DFT results

With HSE06 ΔSCF on r2SCAN+rVV10 geometries, we obtain for a C atom (in C5H7O2; bonded to O and 2 C; one of 2 alike) of reacted acetylacetone (enol) (split into C5H7O2 (on Ga) and H (on O)) on clean β-Ga2O3(010) surface (surface coverage 0.73 nm⁻²) (remark: not checked against measurements; the surface is metastable, as it has a lower form; other products may be lower; less sure, as electrons probably drifted into a level that the hole pulls down) a core-level C 1s binding-energy shift (relative to C bonded to O and 2 C in gaseous Hacac, 1.31, 1.38 and 1.49 Å from its heavy neighbours) of 0.57 eV.